Compound & Space group & Case & Functional & Remark & Result \\
\hline
PtRu & No. 166 & - & DFT-PBEsol & - & E$_{form}$ -0.01 eV atom⁻¹ \\
Mo$_{4}$Nb & No. 87 & substitutional hafnium on the niobium site (Hf$_{Nb}$), 1 out of 5 & r2SCAN+rVV10 & - & average DOS within approximately ±0.4 eV of the Fermi level 0.511 states/eV per atom \\
Nb$_{2}$LiO$_{4}$ & No. 58 & neutral lithium-site vacancy (V$_{Li}$), 28-atom host supercell & DFT-r2SCAN & - & average DOS within approximately ±0.4 eV of the Fermi level 0.522 states/eV per atom \\
Nb4WSi3 & I4/mcm & (101) surface, 4.5 Å film & DFT-PBEsol & - & average DOS within approximately ±0.2 eV of the Fermi level 0.702 states/eV per atom \\
Ir$_{3}$ZrMg$_{2}$(010) surface & No. 65 & 6.7 Å thick film & r2SCAN+SOC & doubtful & average DOS within approximately ±0.2 eV of the Fermi level 0.684 states/eV per atom \\
Mg6AlO8 & Fm-3m & neutral O vacancy (5-fold site), 60-atom cell & HISS & - & average DOS within approximately ±0.4 eV of the Fermi level 0.346 states/eV per atom \\
Al$_{5}$Ni$_{2}$Co$_{2}$Ir(110) surface & No. 99 & 8.2 Å thick film & DFT-HSE06 & - & average DOS within approximately ±0.2 eV of the Fermi level 0.264 states/eV per atom; spin polarisation of the electronic states near the Fermi level 6.72 %; maximum site-projected spin moment 1.637 μ_B \\
AgCu$_{3}$Pd$_{10}$Mo$_{2}$ & No. 38 & - & DFT-r2SCAN & - & atomic volume 14.4 Å3/atom \\